DFT results

Compound	Space group	Theory	Result
Au3AgLa3	Imm2	r2SCAN meta-GGA	C_abs/V of a small sphere in water (400–700 nm) 30 μm²/μm³; C_abs/V of a small sphere in water (700–1350 nm) 5.5 μm²/μm³
GaNiFeV	F-43m	r2SCAN meta-GGA	Fermi-level DOS projected onto V 3d orbitals (per eV per V atom) 1.08; Fermi-level DOS projected onto Fe 3d orbitals (per eV per Fe atom) 0.35; Fermi-level DOS projected onto Ni 3d orbitals (per eV per Ni atom) 0.82; Fermi-level DOS projected onto Ga 4s orbitals (per eV per Ga atom) 0.011; Fermi-level DOS projected onto Ga 4p orbitals (per eV per Ga atom) 0.17
AuTlPSe2S	C2/m	HSE06 hybrid DFT	theoretical min. direct gap 1.99 eV; theoretical band gap including spin-orbit coupling 1.74 eV; theoretical Eg^dir (with SOC) 1.94 eV
Cr2MgTe4	Fd-3m	r2SCAN+rVV10	electric field gradient asymmetry η at the tellurium nucleus 0.00